First-principles data

Calculations on Sn3Ge5Se8 in Cm, monoclinic with DFT (PBEsol) yield a mean distance from the Se site to its 6 nearest neighbours of 2.865 Å.